Crystal  Space group  Case  Functional  Result
cadmium diarsenide  I4122, tetragonal  uniaxial strain ∥ [110]: -2.4%, transverse dimensions constant  r²SCAN  ⟨dNN⟩ 2.525 Å; shortest bond length from Cd to its first coordination sphere 2.694 Å; maximum distance from Cd to its first-shell neighbors 2.712 Å
Na2CdSnSTe3  Cm, monoclinic  lattice fixed to that of Na2ZnSnSTe3  GGA-PBEsol  ⟨dNN⟩ 2.614 Å; average distance from the Cd site to its first coordination shell 2.536 Å
w-boron nitride  P63mc, hexagonal  uniaxial strain ∥ [1-100]: +2.4%, transverse dimensions constant  r²SCAN  ⟨dNN⟩ 1.571 Å; shortest bond length from B to its first coordination sphere 1.571 Å; maximum distance from B to its first-shell neighbors 1.594 Å
PbSi3  P-4m2, tetragonal  lattice fixed to that of SnSi3  r²SCAN  ⟨dNN⟩ 2.429 Å; mean distance between the lead site and the 4 closest atoms 2.591 Å
BaIr2Si2  I4/mmm, tetragonal  lattice fixed to that of BaCo2Si2  GGA-PBEsol  ⟨dNN⟩ 2.507 Å; mean distance between the iridium site and the 4 closest atoms 2.329 Å
NiCoO2  R-3m  +3.6% biaxial strain in the (0001) plane, other dimensions held  r²SCAN  ⟨dNN⟩ 1.853 Å; shortest bond length from O to its first coordination sphere 1.828 Å; maximum distance from O to its first-shell neighbors 1.927 Å
FrCdCl3  Pm-3m, cubic  under +0.75% shear between [110] and [001]  r²SCAN  ⟨dNN⟩ 2.859 Å; shortest bond length from Cd to its first coordination sphere 2.642 Å; maximum distance from Cd to its first-shell neighbors 2.642 Å
GdScO2  R-3m, rhombohedral  lattice fixed to that of LuScO2  GGA-PBEsol  ⟨dNN⟩ 2.035 Å; mean distance between the gadolinium site and the 6 closest atoms 2.257 Å
MgZn2O3  I-4m2  -2.25% biaxial strain in the (110) plane, other dimensions held  r²SCAN  ⟨dNN⟩ 1.940 Å; shortest bond length from Mg to its first coordination sphere 1.930 Å; maximum distance from Mg to its first-shell neighbors 1.930 Å
Au3BiTe4  C2/m  on the lattice of Ag3BiTe4  r²SCAN  ⟨dNN⟩ 2.828 Å; mean distance between the gold site and the 6 closest atoms 3.022 Å
Sc3AlN4  Pm-3m  -2.25% uniaxial strain along [001], other dimensions held  HSE06  ⟨dNN⟩ 2.156 Å; shortest bond length from Al to its first coordination sphere 2.156 Å; maximum distance from Al to its first-shell neighbors 2.205 Å
B6Sb5P  P31m  +3% shear strain between [11-20] and [0001]  r²SCAN  ⟨dNN⟩ 2.131 Å; shortest bond length from P to its first coordination sphere 1.981 Å; maximum distance from P to its first-shell neighbors 2.001 Å
Ge2Si  I41/amd, tetragonal  +2% (110) biaxial strain, out-of-plane dimension fixed  r²SCAN  ⟨dNN⟩ 2.436 Å; shortest bond length from Si to its first coordination sphere 2.436 Å; maximum distance from Si to its first-shell neighbors 2.436 Å
Zr2NbIr  Ama2  on the lattice of Ta2NbIr  r²SCAN  ⟨dNN⟩ 2.631 Å; mean distance between the zirconium site and the 14 closest atoms 2.990 Å
Pd7In  I4/mmm  +3% uniaxial strain along [100], other dimensions held  r²SCAN  ⟨dNN⟩ 2.790 Å; shortest bond length from Pd to its first coordination sphere 2.780 Å; maximum distance from Pd to its first-shell neighbors 2.854 Å
Ru2Ga3  I4/mmm, tetragonal  uniaxial strain ∥ [100]: +1.5%, transverse dimensions constant  r²SCAN  ⟨dNN⟩ 2.589 Å; shortest bond length from Ru to its first coordination sphere 2.567 Å; maximum distance from Ru to its first-shell neighbors 3.157 Å
ordered Ta0.5Nb0.5Au  P4/mmm, tetragonal  lattice fixed to that of TaNbPd2  r²SCAN  ⟨dNN⟩ 2.799 Å; mean distance between the gold site and the 12 closest atoms 2.834 Å
B2AsSb  P-4m2, tetragonal  under +4.5% shear between [100] and [001]  r²SCAN  ⟨dNN⟩ 2.127 Å; shortest bond length from As to its first coordination sphere 2.089 Å; maximum distance from As to its first-shell neighbors 2.152 Å
Sc2ZrTiCu8  I4/mmm, tetragonal  lattice fixed to that of Sc2ZrTiAg8  r²SCAN  ⟨dNN⟩ 2.833 Å; mean distance between the copper site and the 10 closest atoms 2.900 Å
Ta2WO8  Cm, monoclinic  lattice fixed to that of V2WO8  r²SCAN  ⟨dNN⟩ 1.809 Å; mean distance between the tantalum site and the 5 closest atoms 1.911 Å
SnSi9  R3m  on the lattice of GeSi9  r²SCAN  ⟨dNN⟩ 2.333 Å; mean distance between the tin site and the 4 closest atoms 2.483 Å
TiW2NbC2  Pm  on the lattice of TiTa2NbC2  r²SCAN  ⟨dNN⟩ 2.136 Å; mean distance between the tungsten site and the 3 closest atoms 2.132 Å
Ru4Al3Sn  Pmmm, orthorhombic  lattice fixed to that of Ru4Al3Ge  r²SCAN  ⟨dNN⟩ 2.542 Å; mean distance between the tin site and the 8 closest atoms 2.613 Å
Rb2In2PbSn  P4mm, tetragonal  under +1.8% shear between [001] and [110]  r²SCAN  ⟨dNN⟩ 3.274 Å; shortest bond length from Rb to its first coordination sphere 3.698 Å; maximum distance from Rb to its first-shell neighbors 4.105 Å
Ga3Al3P4Bi2  Pmm2, orthorhombic  lattice fixed to that of Ga3Al3P4Sb2  r²SCAN  ⟨dNN⟩ 2.403 Å; mean distance between the bismuth site and the 4 closest atoms 2.663 Å
In4Al2PSb5  P3m1, trigonal  lattice fixed to that of In4Al2PAs5  r²SCAN  ⟨dNN⟩ 2.523 Å; mean distance between the antimony site and the 4 closest atoms 2.598 Å
hexagonal gallium(III) nitride  -  uniaxial strain ∥ [1-100]: +2.4%, transverse dimensions constant  r²SCAN  ⟨dNN⟩ 1.964 Å; shortest bond length from Ga to its first coordination sphere 1.964 Å; maximum distance from Ga to its first-shell neighbors 1.973 Å
Hf2N2S  Immm, orthorhombic  lattice fixed to that of Hf2N2Se  r²SCAN  ⟨dNN⟩ 2.253 Å; mean distance between the sulfur site and the 4 closest atoms 2.732 Å
Ta4CP2N  P-3m1, trigonal  lattice fixed to that of V4CP2N  r²SCAN  ⟨dNN⟩ 2.161 Å; mean distance between the tantalum site and the 3 closest atoms 2.096 Å
CoFeO3  R3c  on the lattice of TiFeO3  GGA-PBEsol  ⟨dNN⟩ 1.966 Å; mean distance between the cobalt site and the 6 closest atoms 1.986 Å
NiZn8  I4/mmm  on the lattice of NiAg8  r²SCAN  ⟨dNN⟩ 2.726 Å; mean distance between the zinc site and the 12 closest atoms 2.871 Å
ordered In0.5Ga0.5N  R3m, rhombohedral  +2% (0001) biaxial strain, out-of-plane dimension fixed  r²SCAN  ⟨dNN⟩ 2.019 Å; shortest bond length from Ga to its first coordination sphere 1.937 Å; maximum distance from Ga to its first-shell neighbors 2.066 Å